Calculated properties

Calculations on a surface Hf atom (bonded to 3 O and 4 F, and to F of the adsorbate; 2.2 Å below the adsorbate-free surface's top heavy atom) beside intact adsorbed MoF6 on fluorinated (-111) surface of monoclinic HfO2 with 18.3 F atoms per nm² (adsorbed at an areal density of 0.76/nm²) with HSE06 ΔSCF on r2SCAN+rVV10 geometries (remark: its lab check passed, but had no case like this; the surface is metastable, as it has a lower form; its calibration, in a metal, may not carry over; a bond of the surface opens; less sure for a transition metal in a compound) yield a BE(Hf 4f7/2) relative to E_vac of the surface prior to adsorption (single-line experimental calibration) of 25.03 eV.